Simulation summary

formula & space group & system & functional & remark & surface energy σ [J m⁻²] \\
\hline
(001) Ag2CdSiSe4 surface & I-42m, tetragonal & - & r²SCAN+rVV10 & may be polar & 1.10 \\
(01-18) Mn3Fe2 surface & R-3m, rhombohedral & - & r2SCAN meta-GGA & - & 1.86 \\
(011) Nb36CrSi23 surface & Pmm2, orthorhombic & treated as non-magnetic & DFT (PBEsol) & - & 2.35 \\
(10-2) Tl2ThSe3 surface & P21/m, monoclinic & - & r²SCAN+rVV10 & - & 0.27 \\
NbGaSi & Fdd2 & (100) surface & r2SCAN meta-GGA & - & 1.97 \\
(2-10) Zn12TiGe5O24 surface & P1, triclinic & - & r2SCAN meta-GGA & - & 1.17 \\
(131) MnRh6Zn5 surface & Cmmm, orthorhombic & - & r2SCAN meta-GGA & - & 2.15 \\
ThCr2Si2-type LaCo2Si2 & I4/mmm & (103) surface & r2SCAN meta-GGA & - & 1.40 \\
(011) CsAgCO3 surface & Ibca, orthorhombic & - & r2SCAN meta-GGA & - & 0.20 \\
InGa2AlO6 & Cm & (010) surface & r2SCAN meta-GGA & - & 1.61 \\
(113) Co7Ir3 surface & Amm2, orthorhombic & - & r2SCAN meta-GGA & - & 2.38 \\
(331) TiVMo2 surface & Fm-3m, cubic & - & r2SCAN meta-GGA & - & 2.66 \\